DFT results

Crystal  System  Theory  Result
Lu,Nb:HfO₂, orthorhombic Pbcn, 3.12% Lu + 3.12% Nb on cation sites  fully relaxed, single Hf₃₀LuNbO₆₄ SQS  r²SCAN+rVV10  effective coordination of Lu atoms 5.9; average bond length of Lu 2.185 Å; effective coordination of Hf atoms 5.8; average bond length of Hf 2.080 Å; effective coordination of Nb atoms 5.6; average bond length of Nb 1.986 Å
Lu-doped m-HfO₂ (P21/c), 6.25 cat% Lu, with 1.56% compensating O vacancies  fully relaxed, single Hf₃₀Lu₂O₆₃ SQS  r²SCAN+rVV10  effective coordination of Lu atoms 6.3; average bond length of Lu 2.199 Å; effective coordination of Hf atoms 6.7; average bond length of Hf 2.124 Å; effective coordination of O atoms 3.4; average bond length of O 2.129 Å